Calculated properties

DFT (LDA) gives Br4K2Te (space group #139) a me* of 0.46 m₀.
DFT-PBEsol gives As2CdMgSb2Si2 (space group #5) a me* of 0.08 m₀.
LAK gives KMgBiBr6 (space group P312) a me* of 1.02 m₀.
r²SCAN+rVV10 predicts that GeIBr2 (space group C2/m) has a me* of 1.08 m₀.
TASK predicts that ordered SnS0.75Te0.25 (space group #12) (remark: doubtful: the gap is so narrow that the bands may be inverted) has a me* of 0.12 m₀.
DFT (r2SCAN) gives Cs2KRbTe2 (space group #115) a me* of 0.33 m₀.
DFT (r2SCAN) predicts that Ag2AlGaTe6Zn2 (space group #1) has a me* of 0.12 m₀.
HSE06+D3(BJ) gives BiSbSeTe2 (space group P2/m) (remark: doubtful: the gap is so narrow that the bands may be inverted) a me* of 0.07 m₀.
DFT (LDA) predicts that half-Heusler RuTeZr has a me* of 0.43 m₀.
SOGGA gives IrRbS2 (space group #166) a me* of 0.35 m₀.
OFR2 gives Sb4SnTe7 (space group #164) (remark: doubtful: the gap is so narrow that the bands may be inverted) a me* of 0.13 m₀.
r²SCAN+D4 predicts that InLiMg2S4 (space group #121) has a me* of 0.34 m₀.
TASK predicts that AlGa2N4Sc (space group #82) has a me* of 0.47 m₀.
rMS-RPBEl gives Ga2O4Sr (space group #62) a me* of 0.29 m₀.
DFT (r2SCAN) predicts that Br4I2Rb2Te (space group #12) has a me* of 0.47 m₀.
DFT-PBEsol gives Be3Mg3Se4Te2 (space group #156) a me* of 0.21 m₀.
DFT (LDA) predicts that KLiTe2Zn (space group #119) has a me* of 0.15 m₀.
DFT-PBEsol predicts that ScGa4AlSb6 (space group P3m1) (remark: doubtful) has a me* of 0.37 m₀.
revTPSS predicts that CaMoO6Sr2 (space group #12) has a me* of 0.97 m₀.
DFT (r2SCAN) gives Cl3FH2Na2 (space group #6) a me* of 0.47 m₀.
r²SCAN+rVV10 gives Sn6AsP5 (space group Cm) a me* of 0.11 m₀.
DFT-PBEsol predicts that O3PtSr (space group #63) has a me* of 1.24 m₀.
DFT (r2SCAN) predicts that Ba5PSb3 (space group #36) (remark: doubtful) has a me* of 0.93 m₀.
r²SCAN+rVV10 predicts that Cd2STe4Zn3 (space group #160) has a me* of 0.13 m₀.
DFT-PBEsol gives Ag3AlGa2O6 (space group C2/m) a me* of 0.38 m₀.
DFT (LDA) predicts that CaSe3Sr2 (space group #164) has a me* of 0.36 m₀.
rMGGAC gives GeO6SSr (space group #149) a me* of 0.53 m₀.
HSE06+D3(BJ) gives Al2Br8CdZn (space group #1) a me* of 0.56 m₀.
DFT-PBEsol predicts that AgCd2GaSe4 (space group #121) has a me* of 0.04 m₀.
WC gives LiPtScSi (space group #216) (remark: doubtful) a me* of 0.92 m₀.
hybrid DFT (HSE06) predicts that Al3As2InSb2 (space group #8) has a me* of 0.11 m₀.
DFT (r2SCAN) predicts that BaCa2O6Se (space group #148) has a me* of 0.67 m₀.